DFT results

With r²SCAN, we obtain for RbCuSe [P63/mmc, #194] a mean atomic volume of 26.1 Å^3/atom. With vdW-DF-C09, we obtain for VRh3 [Pm-3m] (+1.6% biaxial strain in the (001) plane) (remark: doubtful: the average over energy may be far from the value at the Fermi level itself, and can even change the other way) a density of electronic states g(E) within roughly 0.2 eV on either side of the Fermi level of 0.619 states/eV per atom. With PET-OMAD-S (machine-learned potential), we obtain for Ge3Pb6C [R3m, #160] a mean atomic volume of 30.7 Å^3/atom. With r²SCAN, we obtain for Ga5AlAs4Sb2 [P3m1, #156] (biaxially strained by +2.4% in the (0001) plane, cell otherwise fixed) a strain energy of 13.16 meV per atom and a half-trace of the in-plane stress tensor (compression negative) of 3.500 GPa. Calculations on Fe6AlGaSi4 [P6/mmm, #191] with r²SCAN yield a formation energy of -0.19 eV atom⁻¹. With PBEsol+DMFT, we obtain for Zr3Fe2Cu [P4/mmm, #123] a largest screened d-shell local moment in the paramagnetic phase of 0.349 Bohr magnetons, a largest unscreened (instantaneous) d-shell local moment of 1.718 Bohr magnetons and a mass enhancement m*/m of 1.283. With SevenNet-l3i5 (machine-learned potential), we obtain for YGeTaO6 [P-31m, #162] a formation energy of -2.66 eV atom⁻¹. Calculations on FrNa2LiCu2P2 [C2/m, #12] (at a pressure of 4 GPa) with r²SCAN yield an optical absorption threshold at 10 per micron of 1.560 eV, a R(589 nm) of 30.98 %, a refractive index at a wavelength of 589 nm of 3.243, an extinction coefficient at 589 nm of 0.890, a refractive index at a wavelength of 193 nm of 1.259 and an extinction coefficient at 193 nm of 1.454.